1. UBN [Cmcm], anion: N: DFT (r2SCAN) energy change on hydrolysis to give NH<sub>3</sub> -2.46 eV per H₂O
2. tricalcium dinitride [R-3c], anion: N: DFT (r2SCAN) energy change on hydrolysis to give NH<sub>3</sub> -4.16 eV per H₂O